1. tetragonal MgO6Ta2 [P42/mnm], -1.5% biaxial strain in the (001) plane: GGA-PBEsol εs 31.1 [expt.: unstrained MgO6Ta2 (P42/mnm): static permittivity = 28 (ceramic, 298 K)]
2. LiVF6 [C2/m], -2.4% uniaxial strain along [001]: GGA-PBEsol εs 8.0
3. trigonal NiO6SSr [P312]: r²SCAN εs 10.7
4. CsRbLiInH6 [P3m1], +1.6% biaxial strain in the (0001) plane, other dimensions held: r²SCAN εs 10.4
5. monoclinic CaHfK2S4 [P2/m]: GGA-PBEsol (remark: doubtful) εs 18.6
6. rhombohedral Al6InN7 [R3m], +1% uniaxial strain along [0001], other dimensions held: GGA-PBEsol (remark: doubtful) εs 9.4
7. tetragonal ordered Cs0.25K0.75H [I4/mmm], +2.4% biaxial strain in the (001) plane, other dimensions held: GGA-PBEsol εs 15.7
8. tetragonal ordered Mg0.2Zn0.8S [I-4]: r2SCAN+D3(BJ)-ATM εs 7.9
9. rhombohedral Bi2O6SrZr [R3], at 4 GPa: GGA-PBEsol εs 31.9
10. orthorhombic ordered Y2Se1.5S1.5 [Pmc21], on the lattice of La4Se3S3: GGA-PBEsol (remark: doubtful) εs 32.6
11. orthorhombic O3SrZr [Pnma], +2% biaxial strain in the (001) plane: GGA-PBEsol εs 45.2 [expt.: unstrained O3SrZr (Pnma): static permittivity = 30 (ceramic, at 11 GHz)]
12. trigonal ordered In0.25Ga0.75P [P3m1]: GGA-PBEsol (remark: doubtful) εs 12.7
13. rhombohedral NaSbTe2 [R3m]: GGA-PBEsol (remark: doubtful) εs 43.0
14. rhombohedral BGa3P4 [R3m], -2% uniaxial strain along [0001]: r²SCAN (remark: doubtful) εs 11.0
15. trigonal Cl6MgRbSc [P312]: r²SCAN εs 5.8
16. rhombohedral MgPbSeTe [R3m]: GGA-PBEsol (remark: doubtful) εs 44.7
17. rhombohedral BaO3Pb [R-3]: r²SCAN εs 14.5
18. tetragonal AlMg2NaTe4 [I-42m]: GGA-PBEsol εs 8.1
19. orthorhombic CaI4Li2 [Cmmm]: r2SCAN+D3(BJ) εs 15.1
20. tetragonal CdGeSe4Zn [I-4], +2.4% uniaxial strain along [100]: r²SCAN (remark: doubtful) εs 10.3
21. monoclinic Al2Ba2O5 [C2/m]: GGA-PBEsol εs 18.7
22. Na3La3S3Te2Se [Cm]: r²SCAN εs 14.4
23. trigonal InS3Si [P-31m]: r2SCAN+D4 εs 11.2
24. CsAuTe [Cmcm]: r²SCAN εs 7.6
25. BeZn4SeTe4 [Imm2], +1.5% biaxial strain in the (100) plane, other dimensions held: GGA-PBEsol (remark: doubtful) εs 11.2
26. cubic ordered Zn0.75Cd0.25S [P-43m]: r2SCAN+D3(BJ)-ATM εs 8.6
27. β′-MoO3, +2% biaxial strain in the (001) plane: r²SCAN εs 33.9 [expt.: unstrained MoO3 (phase not stated): static permittivity = 12 (77 K, at 10 kHz)]
28. tetragonal Cl5Cs2GeI [I4mm]: r2SCAN+D3(BJ) εs 6.1
29. rhombohedral BeMgSe4Zn2 [R3m]: GGA-PBEsol εs 9.2
30. orthorhombic ordered RbKSe0.5S0.5 [Pmn21], +1% biaxial strain in the (010) plane: r²SCAN εs 8.2
31. monoclinic ordered Rb0.2Cs0.2K0.6F [Cm]: r²SCAN εs 6.6
32. tetragonal AlInMgTe4 [I-4], -2% uniaxial strain along [100]: GGA-PBEsol εs 11.3